Q: What does SevenNet-l3i5 (machine-learned potential) give for Zr<sub>2</sub>NbMoC<sub>3</sub> [R3m, No. 160]?
A: The second-order elastic constant C<sub>44</sub> is 69.55 GPa, the Poisson's ratio (Hill) is 0.314, the longitudinal wave velocity of the polycrystalline aggregate is 6.468 km/s, the transverse sound velocity v<sub>t</sub> of the polycrystalline aggregate is 3.369 km/s and the θ<sub>D</sub> from the mean sound velocity is 471.6 K.

Task: estimate the CHGNet 0.3.0 (machine-learned potential) result for MgIn<sub>2</sub>SnAs<sub>4</sub> [I-42m, No. 121] (under biaxial strain of +0.5% in the (001) plane).
Answer: cell volume per atom 28.9 A^3/atom